Q: What does PBE give for a gallium-for-silicon substitution (next to 3 Hf and 6 Rh) in Rh3Hf3Si2Ge (space group P3) (1/6 substitution)?
A: The mean density of states in a window of roughly ±0.4 eV centred on E_F is 0.560 states/eV per atom.

Task: estimate the PBE result for Bi2GaIn (space group P-4m2).
Answer: mean density of states in a window of roughly ±0.4 eV centred on E_F 0.342 states/eV per atom

Task: estimate the BLYP result for TiAlO3 (space group R3c).
Answer: mean density of states in a window of roughly ±0.4 eV centred on E_F 0.504 states/eV per atom, near-E_F spin polarization 95.46 % and largest atomic spin magnetic moment 0.882 μ_B

Q: What does LDA give for a gallium-for-silicon substitution (site 2 of 3) in AlTi4Si3 (space group Pm) (16.7% Ga substitution)?
A: The mean density of states in a window of roughly ±0.4 eV centred on E_F is 0.571 states/eV per atom.

Q: What does r²SCAN give for Sb substituting for Te (site 1 of 8) in WMo3Te8 (space group Pm) (1 in 16)?
A: The mean density of states in a window of roughly ±0.4 eV centred on E_F is 0.301 states/eV per atom.

Q: What does LDA give for Sc2BC2 (space group I4/mmm)?
A: The mean density of states in a window of roughly ±0.4 eV centred on E_F is 0.372 states/eV per atom.

Task: estimate the PBEsol result for an antimony-for-molybdenum substitution in MoTiN2 (space group P-6m2) (25% Sb substitution).
Answer: mean density of states in a window of roughly ±0.4 eV centred on E_F 0.419 states/eV per atom

Q: What does PBE give for ZnAl6 (space group R-3m)?
A: The mean density of states in a window of roughly ±0.4 eV centred on E_F is 0.358 states/eV per atom.

Task: estimate the LDA result for a neutral phosphorus-site vacancy (site 2 of 4) in Hf3Si3P8 (space group Imm2) (supercell size: 28 atoms).
Answer: mean density of states in a window of roughly ±0.4 eV centred on E_F 0.357 states/eV per atom

Q: What does r²SCAN give for a neutral silicon antisite on the germanium site in Ti2Zr2Si3Ge (space group P1) (supercell size: 32 atoms)?
A: The mean density of states in a window of roughly ±0.4 eV centred on E_F is 0.377 states/eV per atom.

Q: What does PBE give for SnGe9 (space group R3m)?
A: The mean density of states in a window of roughly ±0.4 eV centred on E_F is 0.067 states/eV per atom.

Q: What does LDA give for a carbon-for-nitrogen substitution (next to 4 Hf and 2 Zr) in Zr2HfN3 (space group I4/mmm) (16.7% C substitution)?
A: The mean density of states in a window of roughly ±0.4 eV centred on E_F is 0.293 states/eV per atom.